| compound | space group | case | theory | electron effective mass [m_e] |
|---|---|---|---|---|
| Ge₂N₈Si₃Sn | C2, #5 | +2% biaxial strain in (001), no Poisson relaxation | PBEsol | 0.28 |
| Rb2SrPbBr6 | P21/c | - | PBE | 0.39 |
| InO₃Sc | R3, #146 | - | PBE | 0.42 |
| Ag₄O₇V₂ | P3̄m1, #164 | - | PBE | 0.57 |